r²SCAN+SOC run on B4Ta2V (Immm, orthorhombic) finished: ΔHf = -0.79 eV atom⁻¹
HSE06 run on Al5GaSn (P4/mmm) finished: ΔHf = 0.17 eV atom⁻¹
rVV10 run on HfSe4Sn2Te2 (C2/m, monoclinic) finished: ΔHf = -0.54 eV atom⁻¹
BEEF-vdW run on Cs2AgAuTe2 (P-6m2) finished: ΔHf = -0.71 eV atom⁻¹
HSE06 run on CdSnGeZnSe4 (Pm) (remark: doubtful: it includes the strain energy of another functional's geometry) finished: ΔHf = -0.50 eV atom⁻¹
PET-OMAD-S (machine-learned potential) run on Mg2Sc2Pd (I4/mmm) finished: ΔHf = -0.38 eV atom⁻¹
SevenNet-l3i5 (machine-learned potential) run on F6ThTl2 (P-62m, hexagonal) finished: ΔHf = -3.17 eV atom⁻¹
optB86b-vdW run on Ca4SbCl5 (Immm) (remark: doubtful: it includes the strain energy of another functional's geometry) finished: ΔHf = -2.20 eV atom⁻¹
PBEsol run on Na3Ag2F4Br (Cm) finished: ΔHf = -1.74 eV atom⁻¹
vdW-DF-C09 run on Pt5Ag (P4/mmm) finished: ΔHf = 0.01 eV atom⁻¹
r²SCAN+D3(BJ)-ATM run on LaTaO4 (lanthanum orthotantalate) (I41/a, tetragonal) finished: ΔHf = -3.53 eV atom⁻¹
PET-MAD-S 1.6 (machine-learned potential) run on F6InRbSn (P1, triclinic) (remark: doubtful) finished: ΔHf = -2.73 eV atom⁻¹
vdW-DF-cx run on InIrLiTa (F-43m, cubic) finished: ΔHf = -0.37 eV atom⁻¹
MS1 run on MgBeZn2Se4 (P3m1) finished: ΔHf = -0.85 eV atom⁻¹
r2SCAN run on Al3C4Si2Ti3 (P-3m1, trigonal) finished: ΔHf = -0.38 eV atom⁻¹
PET-MAD-S 1.6 (machine-learned potential) run on LaScP2 (P4/mmm) finished: ΔHf = -1.57 eV atom⁻¹